crystal  symmetry  system  theory  remark  hole effective mass mh* harmonically averaged over directions [m_0]
Li5NI2  Immm  in the Li5NBr2 lattice  DFT (PBEsol)  doubtful  2.311